Calculated properties

compound, space group, case, functional, remark, ¹H Fermi contact coupling [MHz], ¹H dipolar hyperfine coupling T (A∥ = a_iso + 2T) [MHz], Voronoi spin population of the atom [electrons]
monoclinic HfO2, P21/c, "La on Hf's site next to interstitial H, charge +1, spin 1/2, about C1 symmetry, nucleus: H with 1 O at 0.98 Å, 1 Hf at 2.33 Å and 1 La at 2.85 Å, part of the defect, 3.95 Å from the atom with the most spin", DD-PBE0 on HSE06 geometries, -, -0.02, 0.86, 0.000
α-quartz silica, "P3₂21, #154", "pair made of Al replacing Si and H at an interstitial site, charge -1, spin 1/2, about C1 symmetry, nucleus: H with 6 O at 2.24 to 2.48 Å, 1 Al at 2.44 Å and 1 Si at 2.53 Å, part of the defect and with the most spin", r2SCAN on HSE06 geometries, this charge is never the stable one, 1430, 2.20, 0.813
sinoite (disilicon dinitride oxide), -, "pair made of P replacing Si and H at an interstitial site, charge +1, spin 1/2, about C1 symmetry, nucleus: H with 2 O at 2.40 to 2.44 Å and 2 N at 2.52 to 2.54 Å, part of the defect and with the most spin", r2SCAN on HSE06 geometries, this charge is never the stable one, 1411, 0.70, 0.839
β-silicon nitride, "P6₃/m, #176", "pair made of Ge replacing Si and H at an interstitial site, charge 0, spin 1/2, about Cs symmetry, nucleus: H with 1 N at 1.00 Å, part of the defect, 2.36 Å from the atom with the most spin", r2SCAN on HSE06 geometries, this charge is never the stable one, 0.21, 1.51, 0.000
corundum (aluminum oxide), -, "pair made of Ge replacing Al and H at an interstitial site, charge +1, spin 1/2, about C1 symmetry, nucleus: H with 1 O at 0.99 Å, part of the defect, 3.37 Å from the atom with the most spin", r2SCAN on HSE06 geometries, this charge is never the stable one, 42.6, 2.47, 0.014
4H-silicon carbide, -, "pair made of H at an interstitial site and N at an interstitial site, 4H polytype, charge +1, spin 1/2, about Cs symmetry, nucleus: H with 1 C at 1.09 Å, part of the defect, 1.98 Å from the atom with the most spin", PBEsol on HSE06 geometries, -, -9.88, 5.09, 0.009
diamond cubic silicon, "Fd-3m, #227", "H at an interstitial site, charge 0, spin 1/2, about D3d symmetry, nucleus: H with 2 Si at 1.62 Å, part of the defect, 1.62 Å from the atom with the most spin", PBEsol on HSE06 geometries, this charge is never the stable one; probably depends on the cell's size, -16.4, 7.34, 0.050